First-principles data

Formula; Space group; Case; Method; Remark; Computed VBM–CBM gap [eV]
AgCuNiSn; Ama2; -; r2SCAN+rVV10; -; 0.00
BaAgSb; -; (100) film, about 7 Å thick (on the ordered crystal's own axes), with Cu for the outermost Ag; DFT (PBEsol); -; 0.00
Au₅In₂Sb₂ (112̄0); P3̄m1; 8.2 Å film; DFT (PBEsol); -; 0.00
TmH3; P63/mmc; (0001) surface, 12.8 Å film; r2SCAN meta-GGA; doubtful: the cell isn't fully relaxed; 0.00